crystal; space group; functional; result
Nb2Mn3Ir; P63/mmc; r2SCAN; average volume per atom 14.9 Å³ per atom
LaMgAl4; F-43m; r2SCAN; average energy of a set of vacancies 0.59 eV